Computed values

[r²SCAN] silver orthosilicate in P4_2/n, (001) slab, 4.6-Å-thick slab: calculated direct gap Eg,dir = 0.900 eV